DFT results

Crystal, Space group, Method, Result
SnHfS2, No. 166, DFT-r2SCAN, EFG tensor eigenvalue Vzz for S 4.05 ×10²¹ V/m²; electric field gradient asymmetry η at the sulfur nucleus 0.00; S quadrupolar coupling constant CQ (absolute value) 6.79 MHz; highest nuclear quadrupole resonance frequency of sulfur 3.40 MHz
LaGaTe2, P21/m, r2SCAN+rVV10, EFG tensor eigenvalue Vzz for La -1.63 ×10²¹ V/m²; electric field gradient asymmetry η at the lanthanum nucleus 0.49; La quadrupolar coupling constant CQ (absolute value) 8.14 MHz; highest nuclear quadrupole resonance frequency of lanthanum 1.70 MHz; EFG tensor eigenvalue Vzz for Ga -10.1 ×10²¹ V/m²; electric field gradient asymmetry η at the gallium nucleus 0.28
V2TiC, No. 63, DFT-r2SCAN, EFG tensor eigenvalue Vzz for Ti -2.65 ×10²¹ V/m²; electric field gradient asymmetry η at the titanium nucleus 0.97; Ti quadrupolar coupling constant CQ (absolute value) 15.8 MHz; highest nuclear quadrupole resonance frequency of titanium 3.05 MHz; EFG tensor eigenvalue Vzz for V 2.09 ×10²¹ V/m²; electric field gradient asymmetry η at the vanadium nucleus 0.50
TlZnNd, No. 194, DFT-r2SCAN, EFG tensor eigenvalue Vzz for Zn 5.89 ×10²¹ V/m²; electric field gradient asymmetry η at the zinc nucleus 0.00; Zn quadrupolar coupling constant CQ (absolute value) 17.4 MHz; highest nuclear quadrupole resonance frequency of zinc 5.21 MHz; EFG tensor eigenvalue Vzz for Tl 11.6 ×10²¹ V/m²; electric field gradient asymmetry η at the thallium nucleus 0.00
MoAlCa2O5, No. 9, r2SCAN+U, EFG tensor eigenvalue Vzz for Al -2.15 ×10²¹ V/m²; electric field gradient asymmetry η at the aluminum nucleus 0.46; Al quadrupolar coupling constant CQ (absolute value) 7.60 MHz; highest nuclear quadrupole resonance frequency of aluminum 2.20 MHz; EFG tensor eigenvalue Vzz for Mo 9.81 ×10²¹ V/m²; electric field gradient asymmetry η at the molybdenum nucleus 0.26
Bi4Ag4Ba3, No. 71, r2SCAN+rVV10, EFG tensor eigenvalue Vzz for Ag 2.09 ×10²¹ V/m²; electric field gradient asymmetry η at the silver nucleus 0.73
PtK2TeS, No. 44, r2SCAN+rVV10, EFG tensor eigenvalue Vzz for S -9.57 ×10²¹ V/m²; electric field gradient asymmetry η at the sulfur nucleus 0.59; S quadrupolar coupling constant CQ (absolute value) 16.1 MHz; highest nuclear quadrupole resonance frequency of sulfur 8.49 MHz
NiY6I10, No. 2, r2SCAN+rVV10, EFG tensor eigenvalue Vzz for Ni -1.10 ×10²¹ V/m²; electric field gradient asymmetry η at the nickel nucleus 0.41; Ni quadrupolar coupling constant CQ (absolute value) 4.31 MHz; highest nuclear quadrupole resonance frequency of nickel 2.22 MHz
Pd4Sr2LiAs3, No. 115, DFT-r2SCAN, EFG tensor eigenvalue Vzz for Li 0.12 ×10²¹ V/m²; electric field gradient asymmetry η at the lithium nucleus 0.00; Li quadrupolar coupling constant CQ (absolute value) 0.120 MHz; highest nuclear quadrupole resonance frequency of lithium 0.060 MHz; EFG tensor eigenvalue Vzz for Sr -1.44 ×10²¹ V/m²; electric field gradient asymmetry η at the strontium nucleus 0.04
SnRh3La2Ge4, No. 115, DFT-r2SCAN, EFG tensor eigenvalue Vzz for La 4.37 ×10²¹ V/m²; electric field gradient asymmetry η at the lanthanum nucleus 0.75; La quadrupolar coupling constant CQ (absolute value) 21.7 MHz; highest nuclear quadrupole resonance frequency of lanthanum 4.38 MHz; EFG tensor eigenvalue Vzz for Sn -11.0 ×10²¹ V/m²; electric field gradient asymmetry η at the tin nucleus 0.00
Sn3Zn2Ca3, No. 63, DFT-r2SCAN, EFG tensor eigenvalue Vzz for Zn -1.43 ×10²¹ V/m²; electric field gradient asymmetry η at the zinc nucleus 0.26; Zn quadrupolar coupling constant CQ (absolute value) 4.22 MHz; highest nuclear quadrupole resonance frequency of zinc 1.25 MHz
U2Tl2S5, No. 64, r2SCAN+rVV10, EFG tensor eigenvalue Vzz for Tl -8.73 ×10²¹ V/m²; electric field gradient asymmetry η at the thallium nucleus 0.58
YMgAlS4, Imma, DFT-r2SCAN, EFG tensor eigenvalue Vzz for Y 3.45 ×10²¹ V/m²; electric field gradient asymmetry η at the yttrium nucleus 0.05; EFG tensor eigenvalue Vzz for Mg 0.53 ×10²¹ V/m²; electric field gradient asymmetry η at the magnesium nucleus 0.01; Mg quadrupolar coupling constant CQ (absolute value) 2.55 MHz; highest nuclear quadrupole resonance frequency of magnesium 0.765 MHz
CrKCl2F, No. 123, r2SCAN+U, EFG tensor eigenvalue Vzz for F 11.5 ×10²¹ V/m²; electric field gradient asymmetry η at the fluorine nucleus 0.00
CsAgBe2Cl6, C2/c, r2SCAN+rVV10, EFG tensor eigenvalue Vzz for Cs 4.77 ×10²¹ V/m²; electric field gradient asymmetry η at the cesium nucleus 0.23; Cs quadrupolar coupling constant CQ (absolute value) 0.396 MHz; highest nuclear quadrupole resonance frequency of cesium 0.084 MHz; EFG tensor eigenvalue Vzz for Ag -3.56 ×10²¹ V/m²; electric field gradient asymmetry η at the silver nucleus 0.54
GaCu6Y12, No. 204, DFT-r2SCAN, EFG tensor eigenvalue Vzz for Ga 0.00 ×10²¹ V/m²